MoSi₂ (space group I4/mmm, tetragonal), freestanding 0.77-nm-diameter nanowire oriented along the [001] direction, 27 atoms/cell, cell formula Mo₉Si₁₈, 300 K, I ∥ wire axis | RPBE on rescaled r2SCAN geometries (remark: not checked against measurements) | Sharvin conductance 5.91 G₀ | area-normalized ballistic conductance 0.975 ×10¹⁵ S/m² | area-normalized ballistic conductance relative to bulk 7.47 | electrical conductivity normalized to the bulk value for the same constant relaxation time 5.29
HCl adsorbed on Al-terminated RuAl(100) | rev-vdW-DF2 | intra-adsorbate Cl–H bond length 1.35 angstrom
gas-phase dissociative ionization e⁻ + SnMe2(OH)2 → SnMe2(OH)⁺ + OH + 2 e⁻ | B2GP-PLYP-D3(BJ)//ωB97X-D3(BJ) (remark: not checked against measurements) | thermochemical threshold Eth(0 K) 10.62 eV
wurtzite AlN, point defect W_{Al} | DD-RSH-CAM | distance between W and its nearest neighbor N in the 0 charge state 1.98 angstrom | displacement of W from the lattice site in charge state 0 0.20 angstrom | distance between W and its nearest neighbor N in the -1 charge state 2.05 angstrom | displacement of W from the lattice site in charge state -1 0.51 angstrom | distance between W and its nearest neighbor N in the -2 charge state 2.11 angstrom | displacement of W from the lattice site in charge state -2 0.25 angstrom
gaseous (SiMe2OMe)2O, name: 1,3-dimethoxytetramethyldisiloxane | ωB97M-V//ωB97X-D3(BJ) (remark: not checked against measurements) | adiabatic ionisation energy to the rearranged cation 8.53 eV
monoclinic HfO₂, point defect Liᵢ | r²SCAN (remark: a lower state may be missing) | unpaired electron count at charge +1 0.0 | unpaired electron count at charge 0 1
Cl at the coincidence interface of Ir(111) with TiN(001), most stable site, one solute atom per 1.02 nm², matched at 16:11 surface cells, rotated by 4.3°, TiN strained by 3.6% and 0.3% | r²SCAN (remark: an idealized interface, with no sites tried inside the TiN) | distance from the Cl solute to the nearest Ti atom 2.33 angstrom | distance from the Cl solute to the nearest Ir atom 2.33 angstrom | distance from the Cl solute to the nearest N atom 2.88 angstrom | net Bader charge of the Cl solute -0.50 e | Cl solute Voronoi volume 15.9 Å3
a-InGaZnO₄, Zn atom (bonded to 5 O; to 4 O without the defect; 2.41 Å from the defect) at interstitial H (charge -1; as a hydroxyl; nearest metals Zn at 2.2 Å, Zn at 2.4 Å, In at 2.8 Å, Ga at 2.9 Å and Zn at 3.1 Å) | r²SCAN (remark: such values missed their lab check; a learned potential made the glass; metals trap two of the electrons, and in HSE06 such forms are almost never as stable as charge +1; includes a lasting rearrangement of the glass) | ⁶⁷Zn quadrupole coupling C_Q (eQV_zz/h) 43.1 MHz | quadrupole asymmetry parameter η 0.73
Hf5GaSn3 (space group P63/mcm), r2SCAN structure | LAK | specific Sharvin conductance, (0001) plane 0.484 ×10¹⁵ S/m² | specific Sharvin conductance, (101̄0) plane 0.282 ×10¹⁵ S/m² | specific Sharvin conductance, (112̄0) plane 0.286 ×10¹⁵ S/m² | specific Sharvin conductance, (101̄1) plane 0.437 ×10¹⁵ S/m²
orthorhombic (Pca2_1) Hf₀.₅Zr₀.₅O₂(111) ferroelectric capacitor with Ru(0001) electrodes at zero bias, 6 cation planes thick, ordered alloy, hcp Ru strained to fit the film, abrupt single-domain model, polarization counted from cubic fluorite, with Ta in place of all the outermost cations and 1/2 O added for each outermost cation at its top interface, at the top electrode | PBEsol with a finer k-mesh on r2SCAN+rVV10 geometries (remark: the same calculation in r2SCAN+rVV10 missed its lab check; includes any change in the interface's bonding) | n-type Schottky barrier for P away from the electrode relative to P toward it -0.12 eV
a Si dangling bond (backed by two O and one Si) near the interface of SiO2 on Si0.75Ge0.25(110) strained to Si, 1.4 Å into the amorphous SiO2 from interface 1, total charge 0, reaction: Si• + H2 → Si-H + H | LC-ωPBE (remark: one path at one site in one model; the released atom ends up bonded, not free; the same calculation in HSE06 missed its lab check) | forward activation energy 0.80 eV | Ea,rev 0.70 eV | reaction energy ΔEr (EFS − EIS) 0.09 eV
Mo (space group Im3̄m, cubic), point defect Cl_{Mo} | PBEsol + defect scattering theory | specific residual resistivity (dilute limit) 7.87 μΩ cm per at.%
two-step thermal ALD of Ru on Ru(0001) with a Ru(ethylbenzene)(1,3-CHD) half-cycle followed by the HCOOH half-cycle, doses: 10 Pa for 2 s then 100 Pa for 10 s, with 5 s purges, PhEt: ethylbenzene, chd: 1,3-cyclohexadiene | a mean-field microkinetic model on rev-vdW-DF2 (worse than guessing on published processes) (remark: this model missed its lab check; the model has no sink for the precursor's carbon, so any that stays limits growth; self-limited growth) | net Ru GPC at 400 °C 1.5 atoms/nm²
a 4-atom Al cluster on Pt(111) | r2SCAN+rVV10 (remark: this method missed its lab check; reactions weren't searched for, so a lower one may exist) | relative energy of the surface-bond-cleaving geometry versus the lowest-lying intact geometry -0.32 eV
H-covered Si(001)-2×1, band of the wag of SiH2 bonded to two Si (2 modes per cell) at the reacting site before the step H* + H* → H2(g) (with one atom from each of two neighbouring top atoms that aren't dimerised (SiH-H and SiH-H); each site atom also has an outer H), 2.4 nm² cell | r2SCAN+rVV10 (remark: not checked against measurements; this method's intensities are noisy on Si and Ge, and weak ones by twofold or more) | per-cell infrared absorption intensity for light polarized normal to the surface 0.3 km/mol
OsAl (space group Pm-3m), B trapped at a vacancy of Al, B next to 8 Os and 6 Al, including the vacancy's formation, B taken from B2H6 with release of H2, removed Al referred to the pure element | RPBE on rescaled r2SCAN geometries (remark: not checked against measurements) | dissolution energy neglecting zero-point vibrations 2.11 eV | zero-point-corrected dissolution energy (zero-point term from r²SCAN) 1.72 eV
neutral W atom interacting with a neutral Tl atom in vacuum, state: lowest found, ratio: interaction energy / unscreened nuclear repulsion energy | scalar-relativistic r2SCAN (remark: not checked against measurements; lacks spin-orbit coupling, which matters here) | screening function φ(1.2 Å) 0.00196 | screening function φ(1.3 Å) 0.00141 | screening function φ(1.4 Å) 0.00101 | screening function φ(1.5 Å) 0.000720 | screening function φ(1.6 Å) 0.000507 | screening function φ(1.8 Å) 0.000244
wurtzite GaN (space group P6₃mc, hexagonal), Vac_{N}–Fe_{Ga} center, charge +3, spin 5/2, about C3v symmetry, nucleus: Ga with 4 N at 1.94 to 1.96 Å, 4.11 Å from the atom with the most spin, mean of 3 alike | DD-PBE0 on HSE06 geometries | e²qQ/h for ⁶⁹Ga 3.16 MHz | Voronoi atomic spin population ρ 0.000 electrons
the aqueous equilibrium [Mo(NH3)(H2O)5]³⁺ ⇌ [Mo(NH3)(OH)(H2O)4]²⁺ + H⁺ | r2SCAN-D4/SMD//B3LYP-D4 with 12 explicit outer waters (remark: the same calculation in ωB97M-V/SMD missed its lab check; the method's mean absolute error on like measurements is 2.6 log units) | negative base-10 logarithm of the acid dissociation constant at 25 °C 2.0
polar orthorhombic ZrO₂ (space group Pca2₁), (001) film, 0% epitaxial strain | GGA-PBEsol (remark: not checked against measurements) | a 5.257 angstrom | unit-cell edge b 5.051 angstrom | lattice constant c 5.070 angstrom
interstitial H atom in the vicinity of the a-HfO₂/a-InGa₃Zn₂O₈ interface, site in a-InGa₃Zn₂O₈ at 1.4 Å from interface no. 1, bound to 1 O in the +1 state and to 1 In plus 1 Zn in the -1 state, Fermi energy at the a-InGa₃Zn₂O₈ valence band edge, vs. H₂ molecules | r²SCAN (remark: one site in one model; includes a wider rearrangement of the stack; not checked against measurements) | defect formation energy in charge state -1 2.98 eV
CaRh₂P₂ (space group I4/mmm, tetragonal), geometry optimized at the r²SCAN level | GGA-PBEsol | average Fermi velocity 3.64 ×10⁵ m/s
an adlayer of SiCl on Si-terminated C54-TiSi2(111), 1.36 nm² cell | rev-vdW-DF2 (remark: the surface itself rearranges) | φ (coverage 10.3 nm⁻²) 5.51 eV | mean Bader partial charge summed over each adsorbate, at 10.3 adsorbates per square nanometer -0.13 e
a-InGaZnO (In:Ga:Zn = 1:3:6), Ga atom (with a share of the trapped electrons; neighbours O at 1.80, 1.81 and 1.83 Å; nearest metal Zn at 3.08 Å; 2.48 Å from the defect) at an O vacancy (charge 0; the missing O was bonded to 1 Ga and 3 Zn; nearest metals Zn at 1.4 Å, Zn at 1.6 Å, Zn at 2.0 Å, Ga at 2.5 Å and Zn at 2.9 Å) | LAK ΔSCF on r2SCAN geometries (remark: not checked against measurements; a learned potential made the glass) | Ga 2p chemical shift in binding energy, referenced to the average of all Ga sites in the defect-free film 0.71 eV